| Crystal | Space group | System | Theory | Remark | Result |
|---|---|---|---|---|---|
| isolated N⁰–Ne⁰ atom pair | - | for the lowest-energy unrestricted determinant found | scalar-relativistic r2SCAN | - | spin-squared expectation value ⟨S²⟩ at 0.3 Å 3.75; spin-squared expectation value ⟨S²⟩ at 0.35 Å 3.75; spin-squared expectation value ⟨S²⟩ at 0.4 Å 3.75; spin-squared expectation value ⟨S²⟩ at 0.45 Å 3.75; spin-squared expectation value ⟨S²⟩ at 0.5 Å 3.75; spin-squared expectation value ⟨S²⟩ at 0.6 Å 3.75 |
| low-density a-InGaZnO4 (ρ = 5.24 g/cm³) | - | In atom (bonded to 5 O at 2.05 to 2.64 Å), quenched structure 4, no defects | HSE06 on r2SCAN geometries | such values missed their lab check, which had only other elements; a learned potential made the glass; the sign means little, as η is near 1 | ¹¹⁵In quadrupolar coupling constant C_Q -230 MHz |
| interstitial H at the (211) twin boundary in θ-CuAl2 | - | one solute atom per 0.74 nm² | PBEsol | not checked against measurements | Δ(2γ_int) per solute atom in the Rice-Wang model, solute at its most stable site on either fracture surface (negative = embrittling) -0.52 eV |
| the reaction Ru(dmbd)(CO)* → Ru(CO)* + dmbd* on Al-terminated RuAl(100) | - | dmbd: 2,3-dimethylbutadiene | harmonic transition-state theory on rev-vdW-DF2 | this method missed its lab check on barriers; a much lower path may exist; only an estimate, as no saddle converged | 200 °C forward rate constant, log10(k/s⁻¹) -3.0; 300 °C forward rate constant, log10(k/s⁻¹) -0.1; 400 °C forward rate constant, log10(k/s⁻¹) 1.9; log₁₀(k_−1/s⁻¹), reverse step, per site with θ = 1 for each reacting adsorbate, T = 300 °C 6.5 |
| Si-terminated MnP-type RhSi(011) with Cl substituted for one Rh atom 3.3 Å below the surface | - | b < a < c setting, Cl relaxes off-site | BEEF-vdW on rescaled rev-vdW-DF2 geometries | the same calculation in rev-vdW-DF2 missed its lab check on pure metals; a whole plane shifted sideways, so it may depend on the slab's size | formation energy of substitutional Cl on the Rh site relative to HCl(g) − 1/2 H2(g) and Rh(s) 4.72 eV |
| Si(001)/SiO2/HfO2 structure with aluminum incorporated in the gate dielectric | - | O atom (bonded to 1 Si at 1.61 Å and 1 Al at 1.70 Å with an angle of 147°; 0.8 Å into the amorphous SiO2 from the SiO2/HfO2 interface nearest the channel's upper face) in a stack | HSE06 ΔSCF | atoms' shifts narrowly missed their lab check; one small model of the interface | O 1s core-level shift relative to the mean binding energy inside the amorphous SiO2 on the channel's top face -0.48 eV |
| vacancy-compensated Ga-doped Hf0.5Zr0.5O2 (monoclinic, P21/c) with 6.25% Ga on cation sites and 1.56% vacancies on O sites | - | lattice-matched to the polar phase's (001) plane under -3% biaxial strain, own minimum-energy orientation, cation disorder from a single Hf15Zr15Ga2O63 SQS | r2SCAN+rVV10 | - | cell volume divided by the number of cation sites 33.17 Å^3; σ_∥ (mean in-plane stress, tensile positive) -12.9 GPa |
| bare α-Al2O3(0001) | - | C atom (in C2H5Al; bonded to 3 H and C) of reacted AlEt3 (split into C2H5Al (on O) and 2 × C2H5 (on Al)), coverage 0.73 per nm² | r2SCAN+rVV10 | other products may be lower | C–H bond length 1.09 Å; C–C bond length 1.54 Å; vertical position with respect to the top non-H surface atom prior to adsorption 3.0 Å |
| the gas-phase reaction Si(nPr)Cl3 + HF → SiFCl3 + C3H8 | - | - | ωB97M-V//PBE0-D3(BJ) | not checked against measurements; the barrier from the reactants' complex may be much higher | apparent enthalpy barrier of the single step at 298 K, relative to infinitely separated reactants 165.2 kJ/mol; one-step Gibbs activation energy at 298 K and 1 bar with respect to the free reactants 211 kJ/mol; one-step Gibbs activation energy at 500 K and 1 bar with respect to the free reactants 242 kJ/mol; one-step Gibbs activation energy at 700 K and 1 bar with respect to the free reactants 273 kJ/mol |
| dissociation of adsorbed Ta(HF)(NH)F3 to adsorbed Ta(NH)F3 and HF on N-terminated ε-TaN(10-11) | - | - | harmonic transition-state theory on r2SCAN+rVV10//rev-vdW-DF2 | the same calculation in rev-vdW-DF2 missed its lab check on barriers; a reactant or product has no intact minimum | 200 °C forward rate constant, log10(k/s⁻¹) 5.6; 300 °C forward rate constant, log10(k/s⁻¹) 6.9; 400 °C forward rate constant, log10(k/s⁻¹) 7.8 |
| W on Ga's site near the interface of amorphous Al2O3 on amorphous InGa3Zn2O8 | - | 6.3 Å into the amorphous InGa3Zn2O8 from interface 1 | r²SCAN | one site in one model; the glass itself may hold the carrier; includes a wider rearrangement of the stack; the same calculation in HSE06 missed its lab check | ε(+3/+2) − E_VBM, a-InGa3Zn2O8 1.41 eV |
| amorphous indium gallium oxide with an atomic In:Ga ratio of 3:1 | - | O atom (bonded to 3 In and 1 Ga; 3.52 Å from the defect) at interstitial H (charge -1; as a hydroxyl; nearest metals In at 2.4 Å, In at 2.5 Å, In at 2.6 Å, Ga at 2.9 Å and In at 2.9 Å) | HSE06 on r2SCAN geometries | such values missed their lab check; a learned potential made the glass; it may ionize in a larger cell; metals trap two of the electrons, and in HSE06 such forms are almost never as stable as charge +1; the sign means little, as η is near 1 | electric quadrupole coupling constant C_Q of the O-17 nucleus 2.08 MHz |
| beta-gallia | C2/m | complex formed by substitutional N on the O site and substitutional Sn on the Ga site, charge 0, on the O site with 4 Ga at 1.87 to 2.07 Å and the Ga site with 6 O at 1.94 to 2.07 Å, atom: Ga with 5 O at 1.93 to 2.24 Å and 1 N at 1.96 Å, 2.0 Å from the defect | HSE06 ΔSCF on r2SCAN geometries | such values missed their lab check, which had only other elements | Ga 2p XPS chemical shift vs. the equivalent site in the defect-free crystal -0.31 eV; Ga 2p core-level shift with respect to the site-averaged pristine bulk value -0.35 eV |
| gaseous CuFCl⁺ | - | triplet, cation of: chlorofluorocopper | ωB97X-D3(BJ) | a ground state's spin is unsure | Cu-F internuclear distance 1.687 Å; Cu-Cl internuclear distance 2.246 Å; Cl-Cu-F bond angle 180 ° |
| pristine (100) facet of Cu | - | ordered monolayer of the phosphonic acid C10H6F17O3P (R-PO(OH)2 → RPO3* + H2, R = 1H,1H,2H,2H-perfluorodecyl), molecular coverage 2.25 nm⁻², 1 per periodic cell | rev-vdW-DF2 | this kind of calculation missed its lab check; such changes were mostly too negative | ΔWF upon coating 1.41 eV |
| NaCl-type MgO | - | (111)-oriented film under +1% biaxial strain, space group R-3m, pseudocubic axes with a ≤ b ≤ c, single domain, 0 K, constant strain | LDA | not checked against measurements; r2SCAN+rVV10 misses the rise in permittivity seen in real (Be,Mg)O films | mean static relative permittivity 9.88; out-of-plane static dielectric constant 9.86; static dielectric constant along a 9.88; static dielectric tensor component ε_bb 9.88; static ε_r along c 9.88 |
| pentamolybdenum trisilicide | I4/mcm | substitutional C on the Si site, Wyckoff position 8h, occupied by Si | r²SCAN | not checked against measurements | formation energy relative to the most stable C site in the extreme Mo-rich limit, where a native defect has zero formation energy 0.00 eV; formation energy relative to the most stable C site in the extreme Si-rich limit, where a native defect has zero formation energy 0.92 eV; ΔE_f relative to the most stable C site (midpoint chemical potentials) 0.03 eV |
| TiSi2 | Fddd | dissolved In, rich limits set by the pure elements or spontaneous vacancies, ignoring other compounds | PBEsol on r2SCAN geometries | the same calculation in r2SCAN missed its lab check | equilibrium activation energy for diffusion by the Si vacancy mechanism, relative to its most stable site (Ti-rich limit) 2.47 eV; equilibrium activation energy Q for diffusion via Si vacancies in the Si-rich limit, measured from its lowest-energy site 3.47 eV |
| F dopant at the O site of amorphous In-Zn-O with cation ratio In:Zn = 1:2 | - | at an O site originally bonded to Zn at 2.02 Å, In at 2.09 Å, In at 2.13 Å, Zn at 2.22 Å, Fermi level at the conduction band minimum, against ½F2 and ½O2 | HISS | a learned potential made the glass; not checked against measurements; one site in one model; may include the glass's own relaxation | formation energy at charge +1 -0.37 eV |
| gaseous (bis(trimethylsilyl)amido)diethylindium (InEt2(hmds)) | - | C atom (bonded to 3 H and Si; C-Si 1.88 Å; one of 4 alike), free molecule | PBEsol ΔSCF on r2SCAN+rVV10 geometries | its lab check passed, but lacked some of these elements | binding energy E_b of the carbon 1s level with respect to the vacuum level on a scale anchored to one measured peak 289.31 eV; C 1s binding energy shift relative to C bonded to 4 H in gas-phase CH4 -1.53 eV |
| cobalt disilicide | Fm-3m | substitutional H (H_Co) in the off-centre configuration | r²SCAN | not checked against measurements | formation energy relative to the most stable H site in the extreme Co-rich limit, where a native defect has zero formation energy 1.06 eV; formation energy relative to the most stable H site in the extreme Si-rich limit, where a native defect has zero formation energy 0.12 eV; ΔE_f relative to the most stable H site (midpoint chemical potentials) 0.59 eV |
| half-Heusler MgPtSb | - | - | r²SCAN | not checked against measurements | ρ₀λ product (constant mean free path approximation) 11.5 ×10⁻¹⁶ Ω m² |
| elementary step RuOF* → RuO* + F* on Zn-covered Ru(0001) with 13.8 preadsorbed Zn atoms per nm² | - | slab area 1.02 × 10⁻¹⁴ cm² per cell | RPBE//rev-vdW-DF2 | the surface itself rearranges | reverse barrier height, E_b,rev, from products at infinite separation on the surface 0.69 eV |
| an As dangling bond (backed by one As, one Ga and one In) near the interface of Al2O3 on As-terminated In0.5Ga0.5As(001) | - | 1.4 Å into the In0.5Ga0.5As from interface 2, the lower As-terminated (001) face of In0.5Ga0.5As against Al2O3, total charge 0, reaction: As-H → bare As + H in a nearby bond | HSE06 | one path at one site in one model; the bonds that change differ from those named; not checked against measurements | energy of the transition state relative to the neutral passivated site alone 1.00 eV; energy of the final state relative to the neutral passivated site alone -0.49 eV |